Simulation summary

According to r²SCAN+rVV10, W(110) (Pm-3n) on Ge(110) (Fd-3m), coincidence cell 2 has a shortest interfacial contact distance of 2.46 angstrom and an interface dipole (ID) of -0.426 eV. At the r²SCAN+rVV10 level, Fm-3m Cu(111) on F-43m GaP(111)B shows a shortest interfacial contact distance of 2.29 angstrom and an interface dipole (ID) of -0.781 eV. According to r²SCAN+rVV10, ZrRh3(110) (Pm-3m) on ZnV2O6(001) (C2/m) has a shortest interfacial contact distance of 2.09 angstrom and an interface dipole (ID) of -0.751 eV. According to r²SCAN+rVV10, Mg2Si(110) (Fm-3m) on CrSi2(10-10) (P6222), coincidence cell 2 has a shortest interfacial contact distance of 2.38 angstrom. According to r²SCAN+rVV10, Sb(0001) (R-3m) on SnO2(101) (P42/mnm) has a shortest interfacial contact distance of 2.39 angstrom and an interface dipole (ID) of -1.62 eV. At the r²SCAN+rVV10 level, TiAlN2(001) (P4/mmm) [rock salt (100)] on KMgF3(100) (Pm-3m) shows a shortest interfacial contact distance of 1.87 angstrom and an interface dipole (ID) of 1.53 eV. At the r²SCAN+rVV10 level, I-42d SiO2(101) on Fd-3m C(111) shows a shortest interfacial contact distance of 1.41 angstrom. At the r²SCAN+rVV10 level, TaGe2(10-10) (P6222) on GaP(110) (F-43m) shows a shortest interfacial contact distance of 2.35 angstrom and an interface dipole (ID) of -0.940 eV. According to r²SCAN+rVV10, CuI(111)A (F-43m) on B(10-11) (R-3m) has a shortest interfacial contact distance of 2.05 angstrom and an interface dipole (ID) of -0.877 eV. According to r²SCAN+rVV10, Pt3Te4(0001) (R-3m) on MgBr2(0001) (P-3m1) has a shortest interfacial contact distance of 3.71 angstrom and an interface dipole (ID) of 0.180 eV. At the r²SCAN+rVV10 level, Au(111) (Fm-3m) on CaF2(111) (Fm-3m) shows a shortest interfacial contact distance of 2.81 angstrom and an interface dipole (ID) of 0.528 eV. According to r²SCAN+rVV10, PrH2(111) (Fm-3m) on Ge(111) (Fd-3m) has a shortest interfacial contact distance of 3.23 angstrom. According to r²SCAN+rVV10, ThP(100) (Fm-3m) on GaSb(110) (F-43m) has a shortest interfacial contact distance of 2.58 angstrom and an interface dipole (ID) of -1.55 eV. According to r²SCAN+rVV10, Nb2C(011) (Pnma) on ScF3(100) (Pm-3m) has a shortest interfacial contact distance of 2.20 angstrom and an interface dipole (ID) of -1.09 eV. At the r²SCAN+rVV10 level, I4/mmm TiH2(101) on Pna21 MgSiN2(010) shows a shortest interfacial contact distance of 1.90 angstrom and an interface dipole (ID) of 0.376 eV. According to r²SCAN+rVV10, LaRh(010) (Cmcm) on CaF2(111) (Fm-3m) has a shortest interfacial contact distance of 2.63 angstrom and an interface dipole (ID) of 0.652 eV.